First-principles data

formula  symmetry  theory  result
hexagonal BeNaSb  P6_3/mmc  HSE06  ΔE_f -0.27 eV atom⁻¹
monoclinic TcTiCa2O6  P2_1/c  r²SCAN+U  largest atomic magnetic moment 1.60 μB; magnetization 0.00 T; energy advantage of parallel spin alignment over the best alternative arrangement -55 meV per magnetic atom